r2SCAN meta-GGA gives the (110) surface of PuRu in Pm-3m (7.0 Å film) (remark: doubtful: it includes the strain energy of another functional's geometry) a surface energy of 1.2 J/m².
HSE06 hybrid DFT gives the BaIrAs₂ (001) surface in Cmcm (4.5 Å film) (remark: doubtful: it includes the strain energy of another functional's geometry) a surface energy of 0.6 J/m².
r2SCAN meta-GGA predicts that the ordered Sr₀.₅Ca₀.₅O (110) surface in P4/mmm (7.4 Å film) has a surface energy of 0.6 J/m².
r2SCAN meta-GGA predicts that the (101) surface of Hf4CoP in P4/mcc (6.1 Å film) has a surface energy of 2.0 J/m².